Relaxed structures from a DFT study of the P vacancy at the In core of the 90° Shockley partial in InP (F-43m)

They can include metastable forms and reference structures, such as a clean host or a free molecule. Learned potentials proposed many of the starting structures, and made any amorphous part.

The defect in the dipole's cell (In288P287, charge +3), relaxed in r2SCAN:
575
Lattice="20.4103 -20.5032 0.021 22.9027 20.5032 -0.0398 0 0 16.707" pbc="T T T"
P 11.421 -10.681 0.024
P 18.679 -10.679 0.007
P 25.877 -10.64 0.003
In 13.846 -9.819 0.007
In 21.093 -9.822 0.004
In 28.28 -9.805 0.002
P 21.141 -7.262 0.003
P 28.308 -7.255 0.005
In 8.988 -6.359 0.015
In 16.344 -6.41 0.004
In 23.55 -6.393 0.002
In 30.708 -6.42 0.024
P 16.484 -3.85 0.001
P 30.787 -3.857 0.01
P 37.705 -3.925 0.001
P 23.693 -3.834 -0.004
P 8.941 -3.73 0.011
In 18.935 -2.99 0.001
In 26.101 -2.956 -0.008
P 3.533 -0.456 0.015
P 19.283 -0.447 0.026
In 21.711 0.442 -0.006
P 36.884 2.932 -0.005
P 22.044 2.987 -0.006
In 17.316 3.854 -0.01
In 24.47 3.865 -0.01
P 17.408 6.402 0.002
P 24.592 6.422 -0.004
P 31.88 6.353 0.04
In 34.306 7.233 -0.005
In 19.807 7.261 -0.006
In 27.017 7.268 0.001
P 12.66 9.818 -0.016
P 19.833 9.814 0.004
P 27.065 9.837 -0.005
In 15.056 10.645 0.031
In 22.23 10.681 -0.009
In 29.486 10.691 0.009
P 22.188 13.241 -0.014
P 29.474 13.275 -0.014
In 17.404 14.032 -0.003
In 24.59 14.093 -0.022
In 19.651 17.494 -0.031
In 8.659 0.542 0.096
In 14.266 0.523 0.101
In 31.862 3.771 0.113
P 15.016 13.188 0.089
In 33.192 -3.083 0.291
P 33.941 -0.613 0.904
In 11.484 0.526 1.074
P 36.015 -0.63 1.743
P 11.425 3.002 1.939
P 30.045 -0.496 2.005
P 7.211 -0.411 2.031
In 25.362 0.446 1.992
In 40.867 0.445 2.041
In 6.755 3.929 2.019
In 13.772 3.942 2.017
In 9.073 7.299 2.045
In 23.238 17.509 2.047
P 22.875 20.059 2.043
P 17.635 -17.511 2.091
In 20.04 -16.647 2.096
P 19.917 -14.095 2.095
P 27.091 -14.042 2.083
In 15.031 -13.281 2.1
In 22.317 -13.234 2.092
P 15.041 -10.698 2.099
P 22.29 -10.68 2.09
P 29.456 -10.671 2.087
In 31.866 -9.883 2.088
In 10.212 -9.797 2.115
In 17.468 -9.835 2.099
In 24.684 -9.809 2.092
P 31.851 -7.351 2.094
P 17.524 -7.266 2.103
P 24.724 -7.258 2.088
P 10.235 -7.197 2.106
In 12.688 -6.385 2.09
In 19.952 -6.41 2.094
In 27.124 -6.414 2.088
P 27.229 -3.859 2.076
P 5.239 -3.831 2.098
P 12.792 -3.774 2.088
P 20.097 -3.849 2.099
In 36.522 -3.142 2.104
In 22.524 -2.969 2.081
In 29.626 -3.036 2.094
In 15.304 -2.946 2.073
P 15.637 -0.412 2.077
P 22.911 -0.427 2.06
In 4.729 0.443 2.057
In 18.09 0.428 2.097
P 4.407 2.989 2.074
P 18.447 2.968 2.082
P 25.689 2.991 2.063
In 35.545 3.709 2.081
In 20.859 3.844 2.079
In 28.15 3.819 2.073
P 35.509 6.308 2.071
P 20.981 6.4 2.084
P 28.233 6.387 2.083
P 13.83 6.467 2.071
In 30.669 7.224 2.132
In 16.24 7.263 2.088
In 23.388 7.271 2.083
P 16.246 9.805 2.113
P 23.432 9.831 2.082
P 30.702 9.811 2.097
In 18.639 10.66 2.093
In 25.843 10.685 2.082
P 18.593 13.212 2.094
P 25.817 13.25 2.07
In 20.979 14.083 2.076
In 28.229 14.106 2.079
P 20.853 16.64 2.058
In 34.233 -6.532 2.224
In 7.651 -2.95 2.151
P 33.032 2.881 2.251
P 34.172 -3.996 2.413
In 32.351 0.412 2.65
P 11.852 -0.314 3.794
In 28.82 0.426 4.037
In 37.094 0.423 3.992
P 26.43 -0.437 4.127
P 39.581 -0.441 4.055
In 14.427 0.449 4.135
P 14.859 2.987 4.117
In 39.293 3.832 4.131
In 10.348 3.895 4.054
P 10.265 6.435 4.122
P 24.458 16.646 4.139
In 19.649 17.522 4.133
P 21.242 -17.521 4.182
In 23.627 -16.646 4.182
P 16.28 -14.111 4.183
P 23.51 -14.099 4.182
In 18.697 -13.251 4.181
In 25.892 -13.225 4.178
P 11.421 -10.696 4.197
P 18.681 -10.691 4.181
P 25.857 -10.682 4.179
In 28.255 -9.858 4.176
In 13.84 -9.811 4.187
In 21.093 -9.831 4.178
P 21.144 -7.273 4.176
P 28.254 -7.322 4.178
P 13.885 -7.222 4.191
In 30.667 -6.585 4.188
In 16.329 -6.379 4.187
In 23.548 -6.399 4.173
In 9.015 -6.311 4.199
P 30.645 -4.064 4.167
P 37.714 -3.905 4.204
P 16.434 -3.81 4.2
P 23.686 -3.845 4.167
P 9.035 -3.698 4.195
In 3.954 -3 4.178
In 18.903 -2.974 4.181
In 26.093 -2.984 4.162
In 11.535 -2.85 4.155
P 3.593 -0.447 4.16
P 19.253 -0.43 4.193
In 1.163 0.435 4.152
In 21.715 0.436 4.156
In 7.857 0.648 4.172
P 29.347 2.945 4.183
P 22.049 2.981 4.158
P 36.855 2.966 4.15
P 7.924 3.135 4.157
In 17.278 3.832 4.163
In 24.477 3.849 4.151
P 31.874 6.342 4.244
P 17.389 6.387 4.179
P 24.597 6.411 4.163
In 19.793 7.248 4.172
In 34.307 7.215 4.166
In 12.653 7.295 4.158
In 27.02 7.265 4.167
P 12.642 9.828 4.171
P 19.827 9.803 4.177
P 27.069 9.835 4.166
In 15.055 10.617 4.209
In 22.223 10.673 4.171
In 29.49 10.7 4.179
P 22.183 13.232 4.164
P 29.496 13.285 4.161
In 17.401 14.043 4.188
In 24.583 14.087 4.157
In 31.845 3.762 4.335
P 15.032 13.154 4.264
In 32.931 -3.12 4.493
P 32.25 -0.633 5.13
P 30.169 -0.629 5.949
P 36.136 -0.502 6.141
In 40.831 0.431 6.144
In 11.292 0.625 6.051
In 29.587 -3.123 6.24
P 22.905 -0.432 6.236
In 25.325 0.46 6.234
P 18.448 2.976 6.25
P 25.668 3.001 6.248
P 11.437 3.113 6.227
In 20.867 3.841 6.244
In 28.114 3.846 6.243
In 13.863 3.923 6.242
P 13.834 6.455 6.244
In 9.081 7.278 6.219
P 25.807 13.239 6.245
In 20.981 14.094 6.248
In 28.219 14.087 6.245
P 20.849 16.653 6.225
In 23.235 17.517 6.225
P 22.872 20.068 6.184
P 17.61 -17.521 6.262
In 20.022 -16.66 6.265
P 19.906 -14.105 6.272
P 27.093 -14.048 6.271
In 15.075 -13.242 6.275
In 22.307 -13.242 6.27
P 15.062 -10.675 6.269
P 22.28 -10.688 6.27
P 29.461 -10.684 6.258
In 31.862 -9.866 6.287
In 10.215 -9.802 6.286
In 17.485 -9.824 6.268
In 24.675 -9.816 6.263
P 17.537 -7.261 6.261
P 24.71 -7.267 6.265
P 31.852 -7.331 6.299
P 10.23 -7.207 6.284
In 19.961 -6.407 6.262
In 27.113 -6.441 6.267
In 12.662 -6.324 6.269
P 20.105 -3.85 6.254
P 27.192 -3.89 6.263
P 5.214 -3.849 6.265
P 12.726 -3.722 6.264
In 7.633 -3 6.262
In 22.528 -2.973 6.254
In 36.517 -3.05 6.277
In 15.233 -2.913 6.293
P 7.149 -0.446 6.299
P 15.516 -0.356 6.323
In 4.69 0.439 6.269
In 18.028 0.441 6.268
P 4.406 2.986 6.251
In 35.64 3.833 6.282
In 6.754 3.924 6.286
P 20.987 6.399 6.257
P 28.222 6.406 6.262
P 35.558 6.394 6.257
In 30.655 7.246 6.309
In 16.242 7.268 6.272
In 23.394 7.263 6.251
P 16.246 9.809 6.298
P 23.431 9.824 6.257
P 30.697 9.823 6.273
In 18.643 10.656 6.265
In 25.843 10.673 6.254
P 18.602 13.204 6.267
In 34.245 -6.524 6.368
P 33.218 2.935 6.433
P 34.199 -3.982 6.487
In 33.85 0.46 6.823
P 10.546 -0.51 8.16
In 29.11 0.436 8.19
In 37.378 0.399 8.174
In 25.89 -13.183 8.347
P 25.879 -10.641 8.349
In 28.284 -9.811 8.342
P 13.896 -7.24 8.328
In 16.336 -6.4 8.345
P 16.475 -3.839 8.33
P 23.692 -3.83 8.347
In 11.297 -3.006 8.293
In 18.927 -2.982 8.341
In 26.1 -2.953 8.342
P 39.774 -0.452 8.286
P 19.308 -0.442 8.296
P 26.613 -0.424 8.253
In 1.139 0.43 8.33
In 21.729 0.444 8.307
P 36.886 2.931 8.349
P 22.05 2.989 8.335
P 29.379 2.975 8.311
P 15.002 3.125 8.347
In 39.3 3.843 8.329
In 24.473 3.863 8.336
P 24.589 6.417 8.346
P 10.266 6.475 8.318
In 34.304 7.232 8.35
In 12.67 7.286 8.34
In 19.837 7.291 8.35
P 12.656 9.816 8.343
P 27.049 9.819 8.349
In 22.241 10.694 8.346
P 29.439 13.231 8.342
P 22.191 13.252 8.339
In 24.593 14.098 8.335
P 24.467 16.658 8.316
In 19.655 17.495 8.324
P 21.231 -17.523 8.351
In 23.615 -16.647 8.357
P 16.286 -14.101 8.368
P 23.517 -14.094 8.354
In 18.703 -13.243 8.364
P 11.419 -10.684 8.38
P 18.68 -10.681 8.361
In 13.843 -9.818 8.355
In 21.092 -9.821 8.358
P 21.142 -7.261 8.356
P 28.31 -7.26 8.353
In 8.949 -6.412 8.375
In 23.549 -6.389 8.353
In 30.709 -6.423 8.376
P 30.788 -3.859 8.363
P 37.708 -3.924 8.355
P 8.864 -3.845 8.373
In 3.97 -2.998 8.363
P 3.589 -0.448 8.374
In 8.203 0.504 8.425
P 7.941 3.038 8.35
In 10.299 3.95 8.358
In 17.387 3.919 8.354
P 31.879 6.35 8.394
P 17.441 6.455 8.359
In 27.012 7.256 8.353
P 19.845 9.838 8.358
In 15.054 10.645 8.389
In 29.468 10.662 8.363
P 15.016 13.188 8.444
In 17.405 14.033 8.352
In 14.579 0.617 8.528
In 31.86 3.77 8.467
In 33.193 -3.085 8.644
P 33.941 -0.613 9.259
In 12.113 0.603 9.829
P 36.015 -0.629 10.097
P 12.771 -3.756 10.31
In 25.36 0.449 10.341
P 17.642 -17.512 10.445
In 20.048 -16.65 10.449
P 19.921 -14.097 10.448
P 27.08 -14.032 10.426
In 22.322 -13.236 10.446
P 15.041 -10.695 10.448
P 22.291 -10.681 10.442
P 29.453 -10.657 10.435
In 31.865 -9.878 10.445
In 17.467 -9.83 10.448
In 24.685 -9.807 10.439
P 17.521 -7.259 10.445
P 24.723 -7.255 10.438
P 31.852 -7.346 10.448
In 19.949 -6.402 10.443
In 27.123 -6.411 10.434
In 12.678 -6.341 10.39
P 27.226 -3.855 10.427
P 20.094 -3.839 10.44
In 22.522 -2.961 10.429
In 29.624 -3.034 10.446
In 15.297 -2.939 10.409
P 30.038 -0.493 10.358
P 15.915 -0.447 10.434
P 22.907 -0.418 10.399
In 18.291 0.434 10.441
In 40.893 0.445 10.395
P 4.384 2.982 10.423
P 11.428 3.029 10.419
P 18.505 2.987 10.436
P 25.69 2.994 10.415
In 35.545 3.71 10.435
In 28.15 3.819 10.426
In 6.721 3.938 10.406
In 20.901 3.862 10.436
In 13.79 3.965 10.412
P 35.509 6.309 10.426
P 21.003 6.415 10.439
P 28.234 6.387 10.437
P 13.846 6.489 10.44
In 9.058 7.316 10.39
In 16.256 7.28 10.449
In 23.405 7.281 10.439
P 23.438 9.84 10.437
In 18.647 10.672 10.449
In 25.847 10.69 10.437
P 18.599 13.223 10.45
P 25.815 13.253 10.427
In 20.985 14.091 10.433
In 28.227 14.106 10.432
P 20.86 16.649 10.414
In 23.246 17.515 10.408
P 22.912 20.068 10.403
In 15.031 -13.278 10.454
In 10.213 -9.793 10.473
P 10.237 -7.199 10.459
P 5.226 -3.831 10.463
In 36.524 -3.141 10.458
In 7.639 -2.951 10.479
In 4.755 0.442 10.471
In 30.67 7.223 10.487
P 16.253 9.82 10.471
P 30.703 9.808 10.452
In 34.235 -6.53 10.579
P 7.204 -0.405 10.56
P 33.03 2.882 10.606
P 34.174 -3.994 10.768
In 32.346 0.414 11.002
P 12.429 -0.5 12.157
In 37.099 0.426 12.342
In 11.598 -2.928 12.431
P 39.587 -0.437 12.402
In 28.812 0.427 12.393
P 21.241 -17.522 12.54
In 23.627 -16.652 12.546
P 16.282 -14.107 12.536
P 23.512 -14.101 12.536
In 18.701 -13.248 12.533
In 25.89 -13.218 12.529
P 18.682 -10.686 12.531
P 25.855 -10.675 12.529
In 13.84 -9.799 12.531
In 21.094 -9.826 12.53
In 28.248 -9.842 12.522
P 21.141 -7.267 12.527
P 28.251 -7.308 12.527
P 13.88 -7.207 12.504
In 30.666 -6.578 12.541
In 16.33 -6.381 12.535
In 23.547 -6.395 12.526
In 9.028 -6.272 12.542
P 30.644 -4.059 12.52
P 16.446 -3.814 12.532
P 23.681 -3.839 12.519
P 9.058 -3.649 12.541
In 3.964 -2.983 12.548
In 18.915 -2.966 12.528
In 26.089 -2.981 12.515
P 26.419 -0.433 12.484
In 1.195 0.436 12.529
In 14.791 0.423 12.527
In 21.771 0.441 12.531
P 29.345 2.946 12.539
P 14.926 2.986 12.474
P 22.07 2.99 12.523
P 36.859 2.968 12.503
P 7.86 3.147 12.508
In 17.321 3.848 12.513
In 39.298 3.835 12.484
In 24.493 3.857 12.511
In 10.247 4.01 12.492
P 17.413 6.4 12.533
P 24.608 6.419 12.521
P 10.261 6.525 12.483
In 34.307 7.219 12.521
In 12.668 7.318 12.524
In 19.811 7.26 12.526
In 27.029 7.274 12.522
P 12.649 9.847 12.53
P 19.836 9.813 12.532
P 27.079 9.846 12.521
In 22.232 10.682 12.526
In 29.5 10.715 12.53
P 22.191 13.241 12.52
P 29.513 13.303 12.513
In 17.406 14.049 12.544
In 24.591 14.097 12.515
P 24.468 16.656 12.501
In 19.652 17.526 12.489
P 11.423 -10.691 12.553
P 37.717 -3.9 12.559
P 3.632 -0.43 12.578
P 19.331 -0.43 12.588
P 31.875 6.345 12.6
In 15.062 10.628 12.567
P 15.037 13.163 12.621
In 8.192 0.618 12.688
In 31.843 3.763 12.689
In 32.93 -3.117 12.845
P 32.246 -0.629 13.483
In 10.814 0.82 13.489
P 30.165 -0.627 14.302
P 36.134 -0.5 14.489
In 40.826 0.434 14.495
P 22.861 20.067 14.536
P 17.611 -17.518 14.617
In 20.024 -16.656 14.622
P 19.908 -14.101 14.625
P 27.083 -14.025 14.63
In 15.075 -13.234 14.627
In 22.311 -13.241 14.624
P 15.059 -10.663 14.619
P 22.281 -10.686 14.622
P 29.453 -10.639 14.613
In 31.863 -9.852 14.642
In 10.217 -9.79 14.64
In 17.485 -9.822 14.62
In 24.677 -9.817 14.619
P 17.534 -7.258 14.615
P 24.709 -7.266 14.618
P 10.241 -7.186 14.63
In 12.69 -6.362 14.611
In 19.96 -6.404 14.618
In 27.111 -6.44 14.622
P 27.189 -3.888 14.616
P 5.256 -3.823 14.623
P 20.103 -3.847 14.611
P 12.787 -3.737 14.589
In 29.584 -3.121 14.594
In 22.529 -2.972 14.613
In 36.517 -3.046 14.63
In 7.654 -2.88 14.6
In 15.303 -2.919 14.643
P 22.91 -0.43 14.63
In 25.33 0.461 14.606
P 4.397 2.987 14.618
P 11.42 3.04 14.568
P 18.462 2.975 14.611
P 25.672 3.004 14.612
In 20.877 3.845 14.606
In 35.642 3.835 14.634
In 6.736 3.944 14.623
In 13.816 3.875 14.567
In 28.117 3.851 14.601
P 13.836 6.421 14.59
P 20.992 6.402 14.614
P 28.226 6.413 14.619
P 35.56 6.397 14.61
In 9.056 7.333 14.575
In 16.236 7.253 14.621
In 23.4 7.27 14.608
P 23.44 9.831 14.612
P 30.702 9.835 14.626
In 18.641 10.65 14.62
In 25.852 10.686 14.608
P 18.602 13.2 14.621
P 25.826 13.253 14.6
In 20.98 14.092 14.604
In 28.239 14.115 14.593
P 20.848 16.651 14.581
In 23.233 17.518 14.582
P 31.853 -7.319 14.653
In 34.246 -6.517 14.722
In 4.77 0.446 14.7
In 18.1 0.437 14.67
In 30.658 7.255 14.664
P 16.246 9.798 14.652
P 34.199 -3.976 14.84
P 7.209 -0.366 14.822
P 15.621 -0.382 14.77
P 33.22 2.937 14.786
In 33.849 0.462 15.174
In 29.115 0.436 16.546
In 37.372 0.4 16.524
P 39.765 -0.453 16.633
P 26.622 -0.428 16.617
In 10.245 4.006 16.641
P 10.267 6.519 16.648
P 21.231 -17.516 16.712
In 23.619 -16.643 16.715
P 16.285 -14.098 16.719
P 23.516 -14.09 16.713
In 18.703 -13.241 16.716
In 25.892 -13.182 16.711
P 13.896 -7.235 16.702
In 11.454 -3.314 16.702
In 3.973 -2.994 16.708
In 1.104 0.435 16.688
P 7.926 3.032 16.675
P 14.921 3.015 16.674
P 29.382 2.976 16.666
In 39.298 3.847 16.681
In 12.679 7.288 16.673
P 24.47 16.653 16.668
